DFT results

r2SCAN+D4 predicts that monoclinic C₂H₆SBr₂ (space group P2₁/m, no. 11) has a magnetic moment of 0.0 Bohr magnetons per atom. r²SCAN predicts that Mo2NiRuP2 (space group P-62m) has a magnetic moment of 0.0 Bohr magnetons per atom. GGA-PBE gives monoclinic MnC₂O₅ (space group C2, no. 5) a magnetic moment of 0.0 Bohr magnetons per atom. r²SCAN gives tetragonal Sr₃Mn₂O₇ (space group I4/mmm, no. 139) a magnetic moment of 0.0 Bohr magnetons per atom. r²SCAN predicts that tetragonal CeRe₄B₄ (space group P4₂/nmc, no. 137) has a magnetic moment of 0.0 Bohr magnetons per atom. r2SCAN+U gives Na2FeInO4 (space group P2/m) a magnetic moment of 0.0 Bohr magnetons per atom. r²SCAN gives orthorhombic NaTiO₂F (space group Pna2₁, no. 33) a magnetic moment of 0.0 Bohr magnetons per atom. r2SCAN+rVV10 predicts that cubic EuPb₃ (space group Pm3̄m, no. 221) has a magnetic moment of 0.0 Bohr magnetons per atom. HSEsol gives Cs2TiTeSe2 (space group Cmcm) a magnetic moment of 0.0 Bohr magnetons per atom. GGA-PBE predicts that monoclinic LaBC₈ (space group C2/m, no. 12) has a magnetic moment of 0.0 Bohr magnetons per atom. GGA-PBEsol predicts that rhombohedral rubidium lead trifluoride (space group R3c, no. 161) has a magnetic moment of 0.0 Bohr magnetons per atom. r²SCAN predicts that Na3AlTi2O6 (space group C2/m) (remark: the magnetic order is undecided) has a magnetic moment of 0.2 Bohr magnetons per atom. r²SCAN predicts that monoclinic thallium cadmium triiodide (space group Cc, no. 9) has a magnetic moment of 0.0 Bohr magnetons per atom. r²SCAN gives orthorhombic Y₃Ni₂ (space group Cmmm, no. 65) a magnetic moment of 0.1 Bohr magnetons per atom. r²SCAN predicts that tetragonal Cs₃SbTe₄ (space group P4̄2₁c, no. 114) has a magnetic moment of 0.0 Bohr magnetons per atom. r2SCAN+rVV10 predicts that Cs2CdSnTe4 (space group I-42m) has a magnetic moment of 0.0 Bohr magnetons per atom. r2SCANh gives monoclinic ordered LiBr₀.₇₅Cl₀.₂₅ (space group Pm, no. 6) a magnetic moment of 0.0 Bohr magnetons per atom. r²SCAN gives monoclinic Li₆ZrWO₈ (space group P2, no. 3) a magnetic moment of 0.0 Bohr magnetons per atom. GGA-PBE predicts that Sc2MnRh5B2 (space group P4/mbm) has a magnetic moment of 0.0 Bohr magnetons per atom. HSE predicts that CsKHfF6 (space group P3m1) has a magnetic moment of 0.0 Bohr magnetons per atom. r²SCAN gives RhVO4 (space group Cmcm) a magnetic moment of 0.0 Bohr magnetons per atom. r2SCAN+rVV10 gives tetragonal LaPtBr (space group P4/nmm, no. 129) a magnetic moment of 0.0 Bohr magnetons per atom. r²SCAN predicts that orthorhombic CoThN (space group Cmcm, no. 63) (remark: the magnetic order is undecided) has a magnetic moment of 0.5 Bohr magnetons per atom. r²SCAN predicts that tetragonal BaCr₂As₂ (space group I4/mmm, no. 139) has a magnetic moment of 0.0 Bohr magnetons per atom.